Calculated properties

DLPNO-CCSD(T)/CBS//B3LYP-D4 plus ωB97M-V/SMD solvation run on HF/H₃O⁺ etching step that cleaves the Si-H bond of SiH₃-H in aqueous solution, 1 M pre-complexed etchant, +3 explicit H2O, direct reaction, no adduct formed (remark: this method missed its lab check) finished: Gibbs free energy of association of the separated reactants into the reactant complex at 25 °C = 30.2 kJ/mol, G(TS) − ΣG(isolated reactants) at 25 °C for Si–F formation and Si–H scission with transfer of 3 H = 104.5 kJ/mol, Gibbs free energy change from the separated reactants to the product complex at 25 °C = -54.8 kJ/mol
r2SCAN run on HfSiO4 (space group I41/amd), F on O's site next to a vacancy of Si, charge -3 finished: net atomic charge from Bader analysis for one O atom 2.0 Å from the center of the defect = -1.16 e, average partial charge from Bader analysis of 2 oxygen atoms 2.2 Å away from the defect center = -1.17 e, net atomic charge from Bader analysis for one Hf atom 2.4 Å from the center of the defect = 2.72 e, net atomic charge from Bader analysis for one Hf atom 2.8 Å from the center of the defect = 2.73 e, average partial charge from Bader analysis of 2 oxygen atoms 3.0 Å away from the defect center = -1.48 e, average partial charge from Bader analysis of 2 oxygen atoms 3.1 Å away from the defect center = -1.48 e
LAK on r2SCAN geometries run on low-density amorphous InGaZnO₄ (5.24 g/cm³), In atom (bonded to 5 O; to 6 O without the defect; 2.06 Å from the defect) at an O vacancy with one H 2.5 Å away (charge -1; as H on metal; the missing O was bonded to 2 In and 2 Zn; the metals nearest to the vacant site are In at 1.7 Å, Zn at 1.8 Å, In at 2.1 Å, Zn at 2.3 Å and Ga at 3.4 Å) (remark: such values missed their lab check, which had only other elements; a learned potential made the glass; it may ionize in a larger cell; metals trap two of the electrons, and in HSE06 such forms are almost never as stable as charge +1) finished: ¹¹⁵In NMR quadrupolar coupling parameter C_Q = -216 MHz
r2SCAN run on added Ti atom in a-Si₄O₅N₂, +1 charge state, average over supercells (remark: a learned potential made the glass) finished: Bader charge of Ti at the start of migration = 1.90 e, total magnetic moment in the initial state of migration = 1 Bohr magnetons, Ti nearest-neighbor distance before migration = 1.89 Å, strain energy of the glass in the initial state of migration = 7.51 eV
TASK on r2SCAN geometries run on Cd-doped InAlP₂ (P-4m2, 1.4×10²¹ cm⁻³, 12.5% of In sites substituted), neutral dopants arranged periodically in an ordered alloy, fixed undoped r2SCAN cell, without spin-orbit interaction (remark: not checked against measurements) finished: shift of the valence band maximum on doping, referenced to the host atomic cores = 0.164 eV, band-unfolding weight of the VBM state = 92 %, Cd-projected weight of the valence-band edge = 5.6 %, doping-induced conduction band edge shift (aligned at the host cores) = 0.118 eV, Bloch character retained by the conduction band edge = 99 %, Cd share of the CB edge = 3.0 %
r2SCAN ΔSCF on r2SCAN+rVV10 geometries run on uncovered (111) face of palladium, surface Pd atom (bonded to 9 Pd, and to C and Mo of the adsorbate; 0.1 Å above the adsorbate-free surface's top heavy atom) beside intact adsorbed Mo(CO)6, θ = 0.95 nm⁻² (remark: its lab check passed, but had no case like this; at best metastable, as a reacted form is lower) finished: binding energy of the Pd 3d5/2 photoemission line (zero at the Fermi level, calibrated using one measured line) = 335.78 eV, Pd 3d5/2 CLS relative to the substrate component = 0.70 eV, Pd 3d5/2 initial-state shift vs. the substrate line = 0.23 eV, final-state component of the Pd 3d5/2 CLS (referenced to the substrate line) = 0.47 eV
transition-state theory on RPBE//r2SCAN+rVV10 run on otherwise clean InSb(110), reaction C2H5* + H* → C2H6(g) (recombinative desorption) at two top atoms that face each other across a trough (In-C2H5 and Sb-H), 1.80 nm² cell (remark: r2SCAN+rVV10 missed its lab check on barriers) finished: log10 of the rate constant in s⁻¹ at 300 °C = 4.9, log10 of the rate constant in s⁻¹ at 400 °C = 6.0, log10 of the rate constant in s⁻¹ at 500 °C = 6.8
PBEsol on r2SCAN geometries run on NbN (space group P-6m2), Sb migration by the vacancy mechanism, on Nb's site, paired with a vacancy of Nb (remark: not checked against measurements; activation energies built on it missed their lab check) finished: in-plane migration barrier, (001) plane = 3.05 eV, upper limit on the migration energy for diffusion in all three dimensions = 3.47 eV, peak energy of the highest impurity–vacancy exchange step, measured from the most strongly bound impurity–vacancy pair = 1.53 eV
B2GP-PLYP-D3(BJ)//ωB97X-D3(BJ) run on gas-phase dissociative electron attachment e⁻ + MnCp(CO)2(PH3) → Mn(CO)2(PH3)⁻ + Cp (remark: not checked against measurements; the double hybrid and the other functionals disagree) finished: thermochemical threshold at 0 K = 5.67 eV
optB88-vdW on rev-vdW-DF2 geometries run on bare rutile SnO2(110), ordered monolayer of the thiol C11H24OS (R-SH → RS* + H*, R = 11-hydroxyundecyl, H* on a surface anion), 3.11 molecules per nm², 2 per cell (remark: not checked against measurements; sensitive to the slab's thickness) finished: ΔE_rxn per molecule (vs uncoated surface + gas, negative if favourable) = -3.21 eV
r2SCAN+rVV10 run on pristine anatase TiO₂(101), reaction AlMe2* → AlMe* + Me* (further dissociation; following AlMe3 → AlMe2* + Me*; the grafted Al is bonded to two O of the surface), in-plane supercell area 1.16 nm² (remark: not checked against measurements) finished: energy change of the reaction = 0.57 eV, ΔEr (product at best site found) = 0.20 eV
ωB97M-V//ωB97X-D3(BJ) run on the gas-phase protolysis MoO2(OH)Cl + H2O → MoO2(OH)2 + HCl (remark: this method missed its lab check on transition metals' reaction enthalpies) finished: ΔHr(T = 298 K) = 21.9 kJ/mol, ΔG_rxn (100 °C, 1 bar) = 25.8 kJ/mol, ΔG_rxn (200 °C, 1 bar) = 26.6 kJ/mol, ΔG_rxn (300 °C, 1 bar) = 27.3 kJ/mol, ΔG_rxn (400 °C, 1 bar) = 27.8 kJ/mol